compound; symmetry; case; method; remark; relative energy vs. the P63/mmc polymorph [meV atom⁻¹]
zinc-blende germanium carbide; No. 216; -; DFT (LDA); -; -500.8
δ′-niobium nitride; No. 194; starting from the NiAs-type structure; DFT-r2SCAN; doubtful: it includes the strain energy of another functional's geometry; 165.7
TiGe; No. 216; -; DFT-PBEsol; -; 632.2
BN; F-43m; -; DFT (LDA); -; -63.10
ZrAs; F-43m; -; PET-OMat-S (machine-learned potential); -; 705.3
CuSe; P63/mmc; started as NiAs type; PBE+D3; doubtful: it includes the strain energy of another functional's geometry; -31.06
Ti3Ga; No. 225; -; DFT-r2SCAN; doubtful: it includes the strain energy of another functional's geometry; 91.44
InS (indium monosulfide); No. 225; -; PET-OMAD-S (machine-learned potential); doubtful: it includes the strain energy of another functional's geometry; 63.58
cubic STO; -; -; PET-MAD-S 1.6 (machine-learned potential); -; -41.22
MgO; Pm-3n; -; DFT (LDA); -; 158.5
diamond (carbon); -; -; GFN1-xTB (tight binding); -; -215.0
beta-tin germanium; -; -; DFT-r2SCAN; doubtful: it includes the strain energy of another functional's geometry; 344.5